Simulation summary

ordered Sn0.125Si0.875 (#160), neutral vacant Sn site (Va_Sn), 32-atom cell by PBE => average outward breathing displacement of the defect's nearest neighbours -0.459 Å, maximum host-atom displacement 0.679 Å